First-principles data

Task: estimate the r2SCAN+rVV10 with HSE06 band edges result for Ag2SiS3 (001) [P21/c] deposited on disilicon dinitride oxide (010) [Cmc21].
Answer: valence-band offset (Ag2SiS3 minus Si2N2O) 0.523 eV and conduction-band offset (Ag2SiS3 minus Si2N2O) -3.62 eV

Task: estimate the r2SCAN+rVV10 with HSE06 band edges result for R-3m KBiS2(10-11) on Fd-3m Si(110), fit 4.
Answer: valence-band offset (KBiS2 minus Si) -0.876 eV and conduction-band offset (KBiS2 minus Si) -0.299 eV

Task: estimate the r2SCAN+rVV10 with HSE06 band edges result for I4/mmm Sr2ZnN2(001) on I-4 Cu2ZnSnS4(100).
Answer: valence-band offset (Sr2ZnN2 minus Cu2ZnSnS4) 0.268 eV and conduction-band offset (Sr2ZnN2 minus Cu2ZnSnS4) 0.559 eV

Q: What does r2SCAN+rVV10 with HSE06 band edges give for sodium bifluoride (01-12) [R-3m] deposited on magnesium sulfide (100) [Fm-3m]?
A: The valence-band offset (NaHF2 minus MgS) is -5.80 eV and the conduction-band offset (NaHF2 minus MgS) is -0.222 eV.

Q: What does r2SCAN+rVV10 with HSE06 band edges give for germanium difluoride (101) [P212121] deposited on boron nitride (0001) [P63/mmc]?
A: The valence-band offset (GeF2 minus BN) is -0.421 eV and the conduction-band offset (GeF2 minus BN) is -0.797 eV.

Task: estimate the r2SCAN+rVV10 with HSE06 band edges result for potassium magnesium fluoride (100) [Pm-3m] deposited on germanium (100) [Fd-3m], lattice match 4.
Answer: valence-band offset (KMgF3 minus Ge) -5.51 eV and conduction-band offset (KMgF3 minus Ge) 3.62 eV

Task: estimate the r2SCAN+rVV10 with HSE06 band edges result for bismuth oxyselenide (101) [I4/mmm] deposited on Cu2MgSiS4 (010) [Pmn21].
Answer: valence-band offset (Bi2O2Se minus Cu2MgSiS4) 0.648 eV and conduction-band offset (Bi2O2Se minus Cu2MgSiS4) -1.51 eV

Q: What does r2SCAN+rVV10 with HSE06 band edges give for zinc selenide (110) [F-43m] deposited on bismuth oxychloride (001) [P4/nmm], lattice match 2?
A: The valence-band offset (ZnSe minus BiOCl) is 2.41 eV and the conduction-band offset (ZnSe minus BiOCl) is 1.38 eV.

Task: estimate the r2SCAN+rVV10 with HSE06 band edges result for calcium sulfide (100) [Fm-3m] deposited on Ba3W2O9 (01-12) [R-3c].
Answer: valence-band offset (CaS minus Ba3W2O9) 1.98 eV and conduction-band offset (CaS minus Ba3W2O9) 0.449 eV

Task: estimate the r2SCAN+rVV10 with HSE06 band edges result for F-43m BeSe(110) on P42/mnm GeO2(110), fit 2.
Answer: valence-band offset (BeSe minus GeO2) 3.01 eV and conduction-band offset (BeSe minus GeO2) 2.59 eV

Task: estimate the r2SCAN+rVV10 with HSE06 band edges result for P3121 BeF2(10-11) on Fm-3m CaTe(100).
Answer: valence-band offset (BeF2 minus CaTe) -6.74 eV and conduction-band offset (BeF2 minus CaTe) 2.31 eV

Task: estimate the r2SCAN+rVV10 with HSE06 band edges result for InGaSb2 (100) [P-4m2] [zincblende (110)] deposited on copper aluminum oxide (01-12) [R-3m].
Answer: valence-band offset (InGaSb2 minus CuAlO2) 1.63 eV and conduction-band offset (InGaSb2 minus CuAlO2) -1.76 eV

Q: What does r2SCAN+rVV10 with HSE06 band edges give for zinc selenide (110) [F-43m] deposited on SrZnF4 (001) [I41/a], lattice match 2?
A: The valence-band offset (ZnSe minus SrZnF4) is 4.01 eV and the conduction-band offset (ZnSe minus SrZnF4) is -1.30 eV.

Task: estimate the r2SCAN+rVV10 with HSE06 band edges result for Si3Ge (110) [P-4m2] [diamond structure (100)] deposited on tungsten diselenide (0001) [P63/mmc], lattice match 2.
Answer: valence-band offset (Si3Ge minus WSe2) 0.573 eV and conduction-band offset (Si3Ge minus WSe2) -0.0172 eV

Task: estimate the r2SCAN+rVV10 with HSE06 band edges result for Fd-3m Ge(100) on F-43m InAs(100).
Answer: valence-band offset (Ge minus InAs) 0.745 eV and conduction-band offset (Ge minus InAs) 1.13 eV
In experiments on the interface of Ge with InAs, the valence band offset is 0.33 eV (in size, photoemission).

Task: estimate the r2SCAN+rVV10 with HSE06 band edges result for RbSmS2 (10-14) [R-3m] deposited on cadmium cyanamide (01-12) [R-3m] (remark: 4f levels left out).
Answer: valence-band offset (RbSmS2 minus CdCN2) 0.301 eV and conduction-band offset (RbSmS2 minus CdCN2) -0.207 eV

Task: estimate the r2SCAN+rVV10 with HSE06 band edges result for germanium dioxide (01-11) [P3121] deposited on bismuth germanate (100) [I-43d], lattice match 2.
Answer: valence-band offset (GeO2 minus Bi4Ge3O12) -2.34 eV and conduction-band offset (GeO2 minus Bi4Ge3O12) -1.49 eV

Task: estimate the r2SCAN+rVV10 with HSE06 band edges result for potassium magnesium fluoride (110) [Pm-3m] deposited on copper gallium sulfide (101) [I-42d].
Answer: valence-band offset (KMgF3 minus CuGaS2) -5.92 eV and conduction-band offset (KMgF3 minus CuGaS2) 1.70 eV

Q: What does r2SCAN+rVV10 with HSE06 band edges give for lanthanum borate (101) [Pnma] deposited on bismuth silicon oxide (100) [I23]?
A: The valence-band offset (LaBO3 minus Bi12SiO20) is -0.724 eV and the conduction-band offset (LaBO3 minus Bi12SiO20) is 2.64 eV.

Q: What does r2SCAN+rVV10 with HSE06 band edges give for RbDyS2 (11-20) [R-3m] deposited on molybdenum ditelluride (0001) [P63/mmc], lattice match 2 (remark: 4f levels left out)?
A: The valence-band offset (RbDyS2 minus MoTe2) is -0.574 eV and the conduction-band offset (RbDyS2 minus MoTe2) is 1.36 eV.

Q: What does r2SCAN+rVV10 with HSE06 band edges give for lithium arsenide (0001) [P63/mmc] deposited on tungsten diselenide (0001) [P63/mmc]?
A: The valence-band offset (Li3As minus WSe2) is 0.973 eV and the conduction-band offset (Li3As minus WSe2) is 0.639 eV.

Q: What does r2SCAN+rVV10 with HSE06 band edges give for boron arsenide (110) [F-43m] deposited on tin dioxide (110) [P42/mnm]?
A: The valence-band offset (BAs minus SnO2) is 2.75 eV and the conduction-band offset (BAs minus SnO2) is 1.65 eV.

Q: What does r2SCAN+rVV10 with HSE06 band edges give for P-3m1 CaO2H2(0001) on Fm-3m PbSe(100)?
A: The valence-band offset (CaO2H2 minus PbSe) is -2.38 eV and the conduction-band offset (CaO2H2 minus PbSe) is 3.45 eV.

Q: What does r2SCAN+rVV10 with HSE06 band edges give for magnesium selenide (100) [Fm-3m] deposited on InGaP2 (001) [P-4m2] [zincblende (100)], lattice match 3?
A: The valence-band offset (MgSe minus InGaP2) is -0.859 eV and the conduction-band offset (MgSe minus InGaP2) is -0.102 eV.

Task: estimate the r2SCAN+rVV10 with HSE06 band edges result for SrIn2P2 (0001) [P63/mmc] deposited on indium monoselenide (0001) [P-6m2].
Answer: valence-band offset (SrIn2P2 minus InSe) 0.968 eV and conduction-band offset (SrIn2P2 minus InSe) 0.869 eV

Task: estimate the r2SCAN+rVV10 with HSE06 band edges result for cesium auride (110) [Pm-3m] deposited on silicon nitride (11-20) [P63/m].
Answer: valence-band offset (CsAu minus Si3N4) 1.59 eV and conduction-band offset (CsAu minus Si3N4) -3.13 eV

Q: What does r2SCAN+rVV10 with HSE06 band edges give for zirconia (110) [Fm-3m] deposited on beryllium telluride (110) [F-43m]?
A: The valence-band offset (ZrO2 minus BeTe) is -2.82 eV and the conduction-band offset (ZrO2 minus BeTe) is -0.206 eV.

Task: estimate the r2SCAN+rVV10 with HSE06 band edges result for zirconium disulfide (0001) [P-3m1] deposited on MgPSe3 (0001) [R-3].
Answer: valence-band offset (ZrS2 minus MgPSe3) -0.164 eV and conduction-band offset (ZrS2 minus MgPSe3) -1.50 eV

Q: What does r2SCAN+rVV10 with HSE06 band edges give for Ag2GeS3 (010) [Cmc21] deposited on tungsten diselenide (0001) [P63/mmc]?
A: The valence-band offset (Ag2GeS3 minus WSe2) is -0.939 eV and the conduction-band offset (Ag2GeS3 minus WSe2) is -0.734 eV.

Task: estimate the r2SCAN+rVV10 with HSE06 band edges result for gallium arsenate (0001) [P3121] deposited on tungsten diselenide (0001) [P63/mmc].
Answer: valence-band offset (GaAsO4 minus WSe2) -3.37 eV and conduction-band offset (GaAsO4 minus WSe2) 0.528 eV

Q: What does r2SCAN+rVV10 with HSE06 band edges give for Pnma La2TiO5(100) on Fdd2 Sr3As4(010), fit 2?
A: The valence-band offset (La2TiO5 minus Sr3As4) is -3.07 eV and the conduction-band offset (La2TiO5 minus Sr3As4) is 0.896 eV.

Q: What does r2SCAN+rVV10 with HSE06 band edges give for tin monosulfide (100) [Pnma] deposited on SrIn2P2 (10-10) [P63/mmc]?
A: The valence-band offset (SnS minus SrIn2P2) is -1.57 eV and the conduction-band offset (SnS minus SrIn2P2) is -1.34 eV.